DFT results

r2SCAN+rVV10 predicts that a wurtzite Al$_{0.67}$Sc$_{0.33}$N(0001) film sandwiched between Ti-terminated TiN(111) electrodes under short-circuit conditions (film 8 cation planes thick, ordered alloy, zigzag chains of the rarer cation, NaCl-structure TiN coherently strained to the film, abrupt single-domain model, Nb-substituted first metal plane of the top electrode, P toward the top interface) (remark: not checked against measurements; the electrode is strained by up to 5.6%) has a zero-field P$_z$ of the mid-film structure (layered hexagonal reference) of 111.5 μC cm⁻², an electric displacement field at the center of the film of 114.3 μC cm⁻² and an out-of-plane strain at the film center relative to bulk with the same in-plane lattice parameters of 0.6 %.

r2SCAN+rVV10 gives (001)-oriented polar orthorhombic Hf$_{0.5}$Zr$_{0.5}$O$_2$ (space group Pca2_1) between short-circuited (110)-oriented molybdenum electrodes (8 cation planes thick, ordered alloy, bcc Mo strained to fit the film, abrupt single-domain model, polarization counted from cubic fluorite, with Mg in place of all the outermost cations and 1 O removed for each outermost cation at its top interface, polarized away from the top interface) (remark: not checked against measurements; the film became distorted at an interface) a zero-field surface-normal polarization of the local structure at mid-thickness (cubic fluorite taken as P = 0) of 43.6 μC cm⁻², an electric displacement field at the center of the film of 40.7 μC cm⁻², an out-of-plane strain at the film center relative to bulk with the same in-plane lattice parameters of 0.2 % and a bulk-averaged out-of-plane polar cation–anion offset Δz$_{bulk}$ of 0.29 Å.

r2SCAN+rVV10 predicts that a ferroelectric Pca2_1 Hf$_{0.5}$Zr$_{0.5}$O$_2$(001) film sandwiched between O-terminated IrO$_2$(100) electrodes under short-circuit conditions (8 cation planes thick, ordered alloy, rutile IrO2 strained to fit the film, abrupt single-domain model, polarization counted from cubic fluorite, with 1/2 O added for each outermost cation at its top interface, polarized toward the top interface) (remark: not checked against measurements; an electrode reconstructed) has a zero-field surface-normal polarization of the local structure at mid-thickness (cubic fluorite taken as P = 0) of 61.0 μC cm⁻², an electric displacement field at the center of the film of 62.9 μC cm⁻² and an out-of-plane strain at the film center relative to bulk with the same in-plane lattice parameters of -0.6 %.

r2SCAN+rVV10 predicts that a wurtzite Al$_{0.86}$B$_{0.14}$N(0001) film sandwiched between two Mo(111) electrodes under short-circuit boundary conditions (8 cation layers thick, ordered alloy with zigzag minority-cation chains, bcc Mo strained to match the film, abrupt interfaces, single domain) (remark: not checked against measurements) has a zero-field P$_z$ of the mid-film structure (layered hexagonal reference) of 136.3 μC cm⁻², an electric displacement field at the center of the film of 134.3 μC cm⁻², an out-of-plane strain at the film center relative to bulk with the same in-plane lattice parameters of -0.1 % and a bulk-averaged out-of-plane polar cation–anion offset Δz$_{bulk}$ of 0.56 Å.